MgLaCu [P-62m, No. 189], (10-10) slab, 19.8-Å-thick slab by HSE (remark: doubtful: it includes the strain energy of another functional's geometry) → surface energy γ 1.1 J/m2
Rh4Ni [I4/mmm, No. 139], (101) slab, 7.9-Å-thick slab by r²SCAN → surface energy γ 2.6 J/m2
K2OsBr6 [C2/m], (110) surface, 17.6 Å film by r²SCAN → surface energy γ 0.1 J/m2
SrPd2Ga [P63/mmc, No. 194], (10-10) slab, 11.3-Å-thick slab by SevenNet-l3i5 (machine-learned potential) → surface energy γ 1.1 J/m2
ScZrTiAl [P4/nmm, No. 129], (100) slab, 10.4-Å-thick slab by MS1 (remark: doubtful: it includes the strain energy of another functional's geometry) → surface energy γ 1.6 J/m2
ZrPdSi [P-62m, No. 189], (10-10) slab, 17.1-Å-thick slab by GGA-PBEsol → surface energy γ 2.5 J/m2
NiAu4Zn3 [P4/mmm], (110) surface, 8.8 Å film by PET-OMat-S (machine-learned potential) → surface energy γ 0.8 J/m2
CeRuSi3 [I4mm, No. 107], (100) slab, 6.2-Å-thick slab by PET-OMat-S (machine-learned potential) → surface energy γ 1.3 J/m2